At the DFT (PBE) level, ordered Nb3Al0.5In0.5 [Pm-3] shows a DOS within ~0.2 eV of E_F of 1.413 states/eV per atom.